DFT results

Formula; Symmetry; Method; Mean distance from V to its 3 nearest neighbours [Å]; Mean distance from Cr to its 3 nearest neighbours [Å]
WNbVCrC3; #6; r2SCAN meta-GGA; 2.021; 1.996